We ran PBE0-D3(BJ)/SMD//B3LYP-D4 on the aqueous cleavage of the Si-O bond of SiF3-OSi(OH)3 (a cluster model of SiO2) by H3PO4 (4 further explicit waters, etchant at 1 mol/L, associative path) (remark: this method missed its lab check; the vibrations don't confirm a saddle) and found that its maximum Gibbs energy rise from the reactants or any minimum to a later transition state at 25 °C is 42.1 kJ mol⁻¹ and its log10 of the pseudo-first-order Eyring rate constant per bond in s⁻¹ at 25 °C and 1 mol/L etchant is 5.4.
We ran PBE0-D3(BJ)/SMD//B3LYP-D4 on the aqueous oxidation of the Si-Si bond of SiH(OSiH3)2-SiH3 (a cluster model of silicon's native oxide) by ClO⁻ (stepwise oxidation mechanism, 3 additional explicit waters, etchant concentration 1 mol/L) (remark: this method missed its lab check; only the oxidant's O transfer was searched, and its Cl transfer may be much faster) and found that its maximum Gibbs energy rise from the reactants or any minimum to a later transition state at 25 °C is 40.4 kJ mol⁻¹ and its log10 of the pseudo-first-order Eyring rate constant per bond in s⁻¹ at 25 °C and 1 mol/L etchant is 5.7.
When F⁻-mediated splitting of HfF3-OHf(OH)3 (HfO2 model cluster) at its Hf–O bond under aqueous conditions (explicit solvation by 3 extra H2O, etchant conc. 1 M, alternate mechanism to the lowest found, via initial addition of the new ligand to the metal) is calculated with r2SCAN-D4/SMD//B3LYP-D4 (remark: this method missed its lab check; the metal has fewer neighbors than in many solids, so may react far more easily than its film; the metal may hold too few waters; ωB97M-V's barriers on metals are below measured ones; forms with a further bridge, which can be much lower, were left out), the maximum Gibbs energy rise from the reactants or any minimum to a later transition state at 25 °C is 67.5 kJ mol⁻¹.
When In–P bond cleavage in In(OH)2(H2O)-PH2 (a cluster model of InP) by HBr in aqueous solution (3 additional explicit water molecules, 1 M preassociated etchant, incoming ligand binds to the metal first) is calculated with DLPNO-CCSD(T)/CBS//B3LYP-D4 plus ωB97M-V/SMD solvation (remark: this method missed its lab check; the metal has fewer neighbors than in many solids, so may react far more easily than its film; the metal may hold too few waters; ωB97M-V's barriers on metals are below measured ones), the maximum Gibbs energy rise from the reactants or any minimum to a later transition state at 25 °C is 93.7 kJ mol⁻¹ and the log10 of the pseudo-first-order Eyring rate constant per bond in s⁻¹ at 25 °C and 1 mol/L preassociated etchant is -3.6.
We ran PBE0-D3(BJ)/SMD//B3LYP-D4 on the aqueous cleavage of the Si-N bond of Si(OSi(OH)3)(OH)2-NHSiH3 (a cluster model of nitride with silica on it) by HO2⁻ (keeping its O-O bond) (microsolvated by 3 extra waters, 1 mol/L etchant, associative route) (remark: this method missed its lab check; ωB97M-V's Si-N barriers are far below those from measured etch rates) and found that its maximum Gibbs energy rise from the reactants or any minimum to a later transition state at 25 °C is 44.8 kJ mol⁻¹ and its log10 of the pseudo-first-order Eyring rate constant per bond in s⁻¹ at 25 °C and 1 mol/L etchant is 4.9.
We ran ωB97M-V/C-PCM//B3LYP-D4 on F⁻-induced Si–N bond scission in SiF3-N(SiH3)2 (a cluster representing silicon nitride) in water (microsolvated by 4 extra waters, 1 mol/L etchant, associative route) (remark: this method missed its lab check; ωB97M-V's Si-N barriers are far below those from measured etch rates) and found that its maximum Gibbs energy rise from the reactants or any minimum to a later transition state at 25 °C is 58.6 kJ mol⁻¹ and its log10 of the pseudo-first-order Eyring rate constant per bond in s⁻¹ at 25 °C and 1 mol/L etchant is 2.5.
We ran ωB97M-V/C-PCM//B3LYP-D4 on In–N bond cleavage in In(OH)F(H2O)-NHIn(OH)2(H2O) (a cluster model of InN) by H3PO4 in aqueous solution (3 extra explicit H2O, [etchant] = 1 M, incoming ligand coordinates to the metal first) (remark: this method missed its lab check; the metal has fewer neighbors than in many solids, so may react far more easily than its film; the metal may hold too few waters; ωB97M-V's barriers on metals are below measured ones; forms with a further bridge, which can be much lower, were left out) and found that its effective activation Gibbs energy at 25 °C (maximum rise above the lowest preceding minimum, reactants and off-path minima included) is 76.3 kJ mol⁻¹ and its log10 of the pseudo-first-order Eyring rate constant per bond in s⁻¹ at 25 °C and 1 mol/L etchant is -0.6.
When Si–O bond cleavage in Si(OH)3-OH via acid hydrolysis with H3O⁺ in water (associative alternative to the lowest reaction path identified, at 1 M etchant with 6 more explicit waters) is calculated with PBE0-D3(BJ)/SMD//B3LYP-D4 (remark: this method missed its lab check; probably too high, as the hydronium must stay beside the bond), the maximum Gibbs energy rise from the reactants or any minimum to a later transition state at 25 °C is 66.7 kJ mol⁻¹.
When the oxidation of the SiGe model compound Si(GeH3)3–H at the Si–H bond with ClO⁻ in aqueous solution (3 additional H2O treated explicitly, etchant at 1 mol dm⁻³, oxidation in one elementary step as an alternative to the lowest route found) is calculated with PBE0-D3(BJ)/SMD//B3LYP-D4 (remark: this method missed its lab check; only the oxidant's O transfer was searched, and its Cl transfer may be much faster), the maximum Gibbs energy rise from the reactants or any minimum to a later transition state at 25 °C is 81.4 kJ mol⁻¹.
When the aqueous cleavage of the Zn-S bond of Zn(OH)(H2O)2-SH (a cluster model of ZnS) by acid hydrolysis with H3O⁺ (3 further explicit waters, etchant at 1 mol/L, hydrolysis) is calculated with ωB97M-V/C-PCM//B3LYP-D4 (remark: this method missed its lab check; the metal has fewer neighbors than in many solids, so may react far more easily than its film; the metal may hold too few waters; ωB97M-V's barriers on metals are below measured ones), the maximum Gibbs energy rise from the reactants or any minimum to a later transition state at 25 °C is 57.3 kJ mol⁻¹ and the log10 of the pseudo-first-order Eyring rate constant per bond in s⁻¹ at 25 °C and 1 mol/L etchant is 2.8.
When the aqueous cleavage of the Hf-O bond of Hf(OH)3-OTi(OH)3 (a cluster model of doped or mixed HfO2) by F⁻ (3 extra explicit H2O, [etchant] = 1 M, incoming ligand coordinates to the metal first) is calculated with ωB97M-V/C-PCM//B3LYP-D4 (remark: this method missed its lab check; the metal has fewer neighbors than in many solids, so may react far more easily than its film; the metal may hold too few waters; ωB97M-V's barriers on metals are below measured ones; forms with a further bridge, which can be much lower, were left out), the maximum Gibbs energy rise from the reactants or any minimum to a later transition state at 25 °C is 66.1 kJ mol⁻¹ and the log10 of the pseudo-first-order Eyring rate constant per bond in s⁻¹ at 25 °C and 1 mol/L etchant is 1.2.
We ran r2SCAN-D4/SMD//B3LYP-D4 on H3PO4-induced rupture of the Si-O linkage in the Si(CH2CH2CF3)(OH)2-OSiH3 cluster (a model of a low-k film or a silane monolayer) in aqueous solution (associative alternative to the lowest reaction path identified, at 1 M etchant with 3 more explicit waters) (remark: this method missed its lab check) and found that its maximum Gibbs energy rise from the reactants or any minimum to a later transition state at 25 °C is 73.7 kJ mol⁻¹.
When aqueous H2O2–NH3 oxidation of the Si–H bond of Si(GeH3)3–H as a molecular model of SiGe (microsolvated by 3 additional waters, 1 M etchant with its components preassociated, oxidation via a stepwise route) is calculated with ωB97M-V/SMD//B3LYP-D4 (remark: this method missed its lab check; probably too high, as this functional overestimates saddles with a long O-O bond), the maximum Gibbs energy rise from the reactants or any minimum to a later transition state at 25 °C is 121.5 kJ mol⁻¹ and the log10 of the pseudo-first-order Eyring rate constant per bond in s⁻¹ at 25 °C and 1 mol/L preassociated etchant is -8.5.